compound	symmetry	system	functional	remark	result
silver metaborate	C2/m	-	r2SCAN+rVV10	-	lattice constant a 9.941 Å; lattice constant b 4.035 Å; lattice constant c 5.049 Å; density 5.223 g/cm³; mean distance to the nearest neighbour 1.649 Å; β of the conventional cell 108.9 °
CaMgAgY	F-43m	+3.6% uniaxial strain along [110], other dimensions held	rMS-RPBEl	-	density of states within about 0.2 eV of the Fermi level 0.817 states/eV per atom; mean Fermi velocity 4.362 10⁵ m/s; energy relative to the unstrained cell 7.388 meV/atom; uniaxial stress, positive in tension 2.318 GPa
strontium tungstate	Cmc21	-	PET-OMAD-S (machine-learned potential)	-	energy relative to the I41/a structure 63.18 meV/atom
IrAg2CuAl4	P3m1	+0.8% uniaxial strain along [11-20]	r²SCAN	-	density of states within about 0.2 eV of the Fermi level 0.225 states/eV per atom; energy relative to the unstrained cell 0.488 meV/atom; uniaxial stress, positive in tension 1.137 GPa
Ta3MoV2C6	P4mm	-	PET-OMat-S (machine-learned potential)	-	lowest optical phonon at the zone centre (negative if imaginary) 84.37 cm⁻¹
CdMg3Te4	Pmm2	-	PBEsol	-	volume 33.6 Å³ per atom
Ca2MgPAs	Cmc21	+2.4% biaxial strain in the (010) plane	TPSS	-	calculated band gap 1.30 eV
HZO	I-4m2	+1.5% biaxial strain in the (001) plane, other dimensions held	r²SCAN	-	energy relative to the unstrained cell 8.493 meV/atom; mean in-plane stress, positive in tension 6.536 GPa
YTi2	R-3m	-	PBEsol	-	lowest optical phonon at the zone centre (negative if imaginary) 80.31 cm⁻¹
SrCaSn3O8	Cm	-	r²SCAN	-	mean distance from Ca to its 6 nearest neighbours 2.433 Å; mean distance from Sr to its 6 nearest neighbours 2.506 Å
Mg2Cd3Te5	I-4m2	-	PBEsol	without LO-TO splitting	top optical phonon 276 cm⁻¹
Sc4SbS4	I4/m	-	HISS+SOC	-	density of states within about 0.2 eV of the Fermi level 0.243 states/eV per atom